Simulation summary

- InGaBi2 (Pmm2, no. 25): WC electronic DOS in a window of about ±0.2 eV centered on the Fermi energy 0.473 states/eV per atom, average Fermi velocity 9.286 10⁵ m/s
- SrCoZnGa2 (P4/mmm, no. 123): DFT-LDA electronic DOS in a window of about ±0.2 eV centered on the Fermi energy 0.684 states/eV per atom
- CoPd5 (Cmmm, no. 65), P = 2.5 GPa: r²SCAN (remark: doubtful) electronic DOS in a window of about ±0.2 eV centered on the Fermi energy 0.953 states/eV per atom
- La2LuSn2 (Immm, no. 71), using the La2ScSn2 cell parameters: HSE electronic DOS in a window of about ±0.2 eV centered on the Fermi energy 0.595 states/eV per atom, arithmetic mean of the Voigt and Reuss shear moduli 43.21 GPa, Hill-averaged Young's modulus 106.9 GPa, Poisson's ratio (Hill) 0.236, vL (polycrystal) 4.085 km s⁻¹, transverse sound velocity vt of the polycrystalline aggregate 2.400 km s⁻¹